Computed values

We ran DFT (PBEsol) on trigonal Li2ZrF6 and found that its static dielectric constant is 9.3.

When ordered Hf0.75Zr0.25O2 (space group P-4m2) is calculated with SevenNet-l3i5 (machine-learned potential), the volume is 11.4 Å³/atom.